Calculated properties

O vacancy with 2 of its neighboring O swapped for 2 N, near the a-Al2O3/a-In3GaZn2O8 interface, 0.4 angstroms inside the Al2O3 (amorphous) from interface 1; DFT (r2SCAN) (remark: one site in one model; one charge is only metastable; the glass itself may hold the carrier; a broken-symmetry spin state; the same calculation in HSE06 missed its lab check); ε(+2/+1) − E_VBM, a-In3GaZn2O8: 0.08 eV
amorphous InGaZnO_x (In/Ga/Zn molar ratio 1/3/2), O atom (bonded to 2 In, 1 Ga and 1 Zn; to 2 In and 1 Ga without the defect; 3.23 Å from the defect) at interstitial H (charge -1; as a hydroxyl; nearest metals Zn at 2.4 Å, In at 2.7 Å, Ga at 2.7 Å, Zn at 2.7 Å and In at 2.8 Å); DFT (r2SCAN) (remark: not checked against measurements; a learned potential made the glass; metals trap two of the electrons, and in HSE06 such forms are almost never as stable as charge +1; includes a lasting rearrangement of the glass; without the cell's charged background, about 0.2 eV higher per unit of positive charge; with the core hole its sign may differ); O 1s XPS binding energy shift (initial-state approximation) referenced to the mean of all O sites in the defect-free film: -0.17 eV; ΔEB(O 1s, initial state) with respect to the same site in the defect-free cell: -0.36 eV
bare Ge(001)-2×1, band of the Si-Si stretch of SiH3 bonded to Si (one mode per cell) at the reacting site after the step Si2H6(g) → Si2H5* + H* (at neighbouring atoms of two dimers in one row (bare Ge and bare Ge)), 2.6 nm² surface cell; DFT (PBEsol) (remark: the product may have lower forms); harmonic frequency: 420 cm-1
cubic NiAl (space group Pm-3m), substrate-free layer, 0.72 nm thick, parallel to the (100) plane, 5 atomic layers, Al-terminated on both sides, ordered N adlayer of 6.1 atoms/nm² on the top surface, T = 300 K, transport along [010]; DFT (r2SCAN) (remark: not checked against measurements); ballistic Landauer conductance per unit width at μ − EF = -0.2 eV: 7.69 G₀/nm; ballistic Landauer conductance per unit width at μ − EF = -0.1 eV: 7.11 G₀/nm; ballistic Landauer conductance per unit width at μ − EF = +0.1 eV: 7.38 G₀/nm; ballistic Landauer conductance per unit width at μ − EF = +0.2 eV: 7.37 G₀/nm
vacuum-separated ZrO2 (110) slab containing 2 cation planes and constructed from the nonpolar orthorhombic structure (space group Pbcn), indices based on a 5.0 × 5.6 × 5.2 Å unit cell, bare surfaces, symmetry preserved; LDA on r2SCAN+rVV10 geometries (remark: not checked against measurements; the Pbcn crystal isn't quite a minimum; keeps its phase only while its symmetry is held); E_surf (mean of both faces): 1.46 J/m^2; E − E(bulk monoclinic P21/c): 1088.5 meV per cation; absolute vacuum-level difference between the two surfaces: 0.00 eV
clean W(110) surface, reaction SiH3(NSi2H6) → SiH3* + NSi2H6*, surface cell area 1.13 nm²; r2SCAN+rVV10 (remark: this method missed its lab check on barriers); activation barrier from the adsorbed state: 0.58 eV; transition-state energy referenced to the reactants at infinite separation: -6.34 eV
the reaction CH3CH2C(O)CHCCHCH* → CH3CH2C(O)CHCCHC* + H* on Ir(211); harmonic transition-state theory on rev-vdW-DF2 (remark: this method missed its lab check on barriers); log10 of the forward rate coefficient in s⁻¹ at 200 °C: 6.3; log10 of the forward rate coefficient in s⁻¹ at 300 °C: 7.5; log10 of the forward rate coefficient in s⁻¹ at 400 °C: 8.4; log10 of the reverse reaction rate per site in s⁻¹ at unit coverages and 300 °C: 4.3
polar Pca2₁ phase of HfO2 with 12.5 cat.% B and compensating vacancies on 3.12% of O sites, σ = 0, Hf28B4O62 SQS (one configuration), lowest path found for P reversal of 32 f.u., no constraint on the path; DFT (LDA) (remark: not checked against measurements; the saddle is unconfirmed); polarisation switching barrier: 49.1 meV per formula unit
cleavage of the Si–C bond in Si(CH3)3-CH3, a molecular model of low-k organosilicate glass, by the HF2⁻ ion in water, 3 extra explicit H2O, [etchant] = 1 M, direct route, no adduct; r2SCAN-D4/SMD//B3LYP-D4 (remark: this method missed its lab check; B3LYP-D4 and ωB97M-V disagree, so the saddle may be misplaced); Gibbs energy of activation at 25 °C taken as the largest increase from the reactants or any preceding minimum: 167.6 kJ/mol; log10 of the per-bond transition state theory rate in s⁻¹ at 25 °C in 1 M etchant: -16.6
MoO2Cl2 adsorbed on bare CoSi2(111), ending in a Si-Co-Si trilayer, coverage 0.91 per nm², intact; rev-vdW-DF2 (remark: partly dissociated, with a bond stretched by over 18%); d_min(Mo_ads-Co_surf): 2.56 Å
polar orthorhombic (Pca21) ZrO2 with Ge on 6.25% of the cation sites, (001) film at -3% biaxial strain, one quasi-random Zr30Ge2O64 cell, uniform polarization reversal with oxygen crossing the cation planes, through Pbcm; DFT (PBEsol) (remark: the same calculation in r2SCAN+rVV10 missed its lab check; real films switch at far lower fields); intrinsic coercive field from the maximum slope of the switching path, forward: 10.8 MV/cm; intrinsic coercive field from max. dE/dP along the path, backward switching: 10.6 MV/cm
an isolated pair of neutral Rh and Ta atoms, lowest electronic state found, relative to the separate atoms; scalar-relativistic MP2 (remark: not checked against measurements; lacks spin-orbit coupling, which matters here; far from CCSD(T), as second order isn't enough); E_int at R = 1.4 Å: 21.74 eV; E_int at R = 1.5 Å: 9.238 eV; E_int at R = 1.6 Å: 1.633 eV; E_int at R = 1.8 Å: -5.487 eV; E_int at R = 2 Å: -7.224 eV
CaTiO3 (perovskite, 8 f.u. cell, 2 Sn in place of Ti), stress-free P21 structure, one SQS configuration; r2SCAN+rVV10 (remark: not checked against measurements); calculated bandgap: 2.90 eV
amorphous InGaZnO_x (In/Ga/Zn molar ratio 1/2/1), O atom (bonded to 3 Ga and 1 Zn; 2.93 Å from the defect) at an O vacancy (charge 0; the missing O was bonded to 1 In and 2 Ga; nearest metals Ga at 1.4 Å, In at 1.7 Å, Ga at 2.9 Å, Zn at 3.3 Å and Ga at 3.4 Å); HSE06 on r2SCAN geometries (remark: such values missed their lab check; a learned potential made the glass); ¹⁷O quadrupolar coupling constant C_Q: 2.97 MHz
CuAu-ordered Ga0.5Al0.5As (space group P-4m2), Sn on the Ga site, alloy with ordered site occupancies; DFT (r2SCAN); number of unpaired electrons per defect of charge +1: 0.0; number of unpaired electrons per defect of charge 0: 1
LiTaO3 (space group R3c), LiNbO3-type structure, in shear on (01-12) along [01-1-1], other stresses relaxed; DFT (PBEsol); true shear stress at a shear strain of 1.4%: 1.12 GPa; true shear stress at a shear strain of 3.5%: 2.77 GPa; true shear stress at a shear strain of 7%: 5.40 GPa; true shear stress at a shear strain of 10.5%: 7.81 GPa; true shear stress at a shear strain of 12.2%: 8.91 GPa; true shear stress at a shear strain of 14%: 9.79 GPa